- diamond cubic Si [Fd-3m], Te on Si's site next to interstitial N, charge +1, Cs symmetry, local vibrational mode: the 2nd highest of 3: RPBE at r2SCAN's lattice harmonic wavenumber (64-site cell, one k-point) 672 cm-1
- a-SiO₂ with 4.1 surface OH sites per nm², band of the skeletal bend at CH bonded to two C (mixed with the skeletal bend at C bonded to two C and Si; the 3rd highest in wavenumber of 3 such; one mode per cell) at the reacting site after the step O-H* + SiPh(OMe)3 → O-SiPh(OMe)2* + MeOH, computational cell 1.5 nm² in area: DFT-PBEsol (remark: such values missed their lab check in r2SCAN+rVV10; one small patch, and a learned potential made the glass; the product may have lower forms) harmonic wavenumber 383 cm-1